Crystal, Space group, Case, Functional, Remark, Result
monoclinic Ge5SiN8, "Pm, #6", "In_Ge (site 3 of 5), 10% In doping", BLYP+D3, "doubtful: the moment doesn't fit the electron count, so bands are partly filled on this k-mesh", net spin moment of the cell 0.868 μB; largest spin moment on one atom 0.358 μB
trigonal HfSnS2Se2, "P3m1, #156", "vanadium at the tin position, site fraction 1/4", PBE+D3(BJ), "doubtful: the moment doesn't fit the electron count, so bands are partly filled on this k-mesh", net spin moment of the cell 0.802 μB; largest spin moment on one atom 0.718 μB
trigonal HfZrS4, "P-3m1, #164", "I_S (site 3 of 4), site fraction 1/24", r2SCAN, "doubtful: the moment doesn't fit the electron count, so bands are partly filled on this k-mesh", net spin moment of the cell 0.625 μB; largest spin moment on one atom 0.091 μB
tetragonal Ba2ZrSnO6, "P4/mmm, #123", "neutral V_O (next to 2 Zr), simulation box of 30 atoms", PBE, "doubtful: the moment doesn't fit the electron count, so bands are partly filled on this k-mesh", net spin moment of the cell 0.556 μB; largest spin moment on one atom 0.236 μB
orthorhombic CdZnO2, "Pmn21, #31", "Cu_Zn, site fraction 1/8", optB88-vdW, -, net spin moment of the cell 1.074 μB; largest spin moment on one atom 0.567 μB
M'-yttrium tantalate, "P2/c, #13", "neutral Y_Ta, simulation box of 24 atoms", PBE, -, net spin moment of the cell 2 μB; largest spin moment on one atom 0.314 μB
TiNbCo3Al3, R-3m, "Mn substituting for Co, 1 in 12", vdW-DF-C09, doubtful, net spin moment of the cell 1.627 μB
alpha-copper(I) tetrachloroaluminate, -, "Hg_Al, site fraction 1/4", PBEsol, -, net spin moment of the cell 0.999 μB; largest spin moment on one atom 0.179 μB
2H-silicon carbide, -, "neutral H_i, simulation box of 48 atoms", PBEsol, -, net spin moment of the cell 1 μB
monoclinic SnZrGe2Si2N8, "Pm, #6", "Al_Ge (site 1 of 2), site fraction 1/6", r2SCAN+D3(BJ), "doubtful: the moment doesn't fit the electron count, so bands are partly filled on this k-mesh", net spin moment of the cell 0.884 μB; largest spin moment on one atom 0.185 μB
trigonal WMoSTe3, "P3m1, #156", "Nb_Mo, site fraction 1/4", r2SCAN0, doubtful, net spin moment of the cell 0.500 μB; largest spin moment on one atom 0.114 μB
trigonal Ce2LaO3, "P-3m1, #164", "neutral V_Ce, simulation box of 24 atoms", HSE06, -, net spin moment of the cell 7.364 μB; largest spin moment on one atom 0.947 μB
trigonal Hg2SSe, "P3m1, #156", "Sb_Se (site 2 of 3), site fraction 1/9", vdW-DF-cx, "doubtful: the moment doesn't fit the electron count, so bands are partly filled on this k-mesh", net spin moment of the cell 0.654 μB; largest spin moment on one atom 0.204 μB
K2TaNbO6, Fm-3m, "neutral K vacancy, 40-atom cell", B3LYP, doubtful, net spin moment of the cell 1 μB
Rb2GeSe3, C2/m, "I substituting for Se (site 1 of 3), 5.56% I", optB88-vdW, doubtful, net spin moment of the cell 1 μB
Al6PAs2Sb3, P3m1, "neutral Sb vacancy (site 2 of 3), 48-atom cell", PBEsol, "doubtful: the moment doesn't fit the electron count, so bands are partly filled on this k-mesh", net spin moment of the cell 0.727 μB; largest spin moment on one atom 0.065 μB